{"compound": "SiH3CH3(ads) → SiH2CH3(ads) + H(ads) on NbSi2(10-12) (Si termination, Cl precoverage 9.1 nm⁻²)", "system": "surface cell area 1.53 nm²", "method": "RPBE//rev-vdW-DF2", "remark": "the surface itself rearranges; the layer rearranges into a higher form than its reference, and a lower one may exist; the layer rearranges into a lower form than its reference; the layer has a lower arrangement that the search missed; the search may have missed a lower arrangement of the layer; may include a further rebuilding of the surface; the barrier may be far too high, as the top wasn't joined to the reactant; getting through the layer probably has a higher barrier; no saddle, as the path falls straight to the products", "energy of the proposed path's top above the separately adsorbed products [eV]": 0.27}